Compound	Space group	System	Theory	Remark	Valence band maximum below the vacuum level [eV]	measured
(111) antifluorite lithium selenide surface	Fm-3m	film thickness 6.9 Å	PBE0@PBE	-	5.67	-
(0001) ilmenite lithium niobate surface	-	film thickness 9.5 Å	optB88-vdW	-	7.02	-
CuTlSe2	I-42d	(110) surface, 4.1 Å film	PBEsol	-	4.88	-
(11-20) wurtzite indium antimonide surface	-	film thickness 4.7 Å	LDA	-	5.12	InSb (F-43m): ionisation energy 4.9 eV
corundum-type In2O3	R-3c	(0001) surface, 9.8 Å film	PBE	-	6.44	In2O3 (Ia-3): ionisation energy 8.15 eV
(11-20) GeSi<sub>3</sub> surface	R3m	7.8 Å thick hydrogen-passivated film	rev-vdW-DF2	-	4.85	-
GeSb<sub>2</sub>S<sub>2</sub>Te<sub>2</sub>	R3m	isolated sheet, 1-layer	PBE	doubtful	5.15	-
(0001) tin dioxide surface	P3<sub>1</sub>21	film thickness 8.3 Å	PBEsol	-	7.42	SnO2 (P42/mnm): ionisation energy 7.9 eV
Bi<sub>2</sub>Te<sub>2</sub>Se	R-3m	isolated sheet, 3-layer	HSE06@PBE	-	5.13	-
(11-20) hexagonal zinc selenide surface	-	film thickness 6.0 Å	LDA	-	6.06	ZnSe (phase not stated): ionisation energy 6.82 eV (photothreshold)
(11-20) alpha-germanium telluride surface	R3m	film thickness 12.5 Å	revPBE	-	4.44	-
(010) H-lanthanum borate surface	-	film thickness 7.7 Å	PBE+D4	-	6.24	-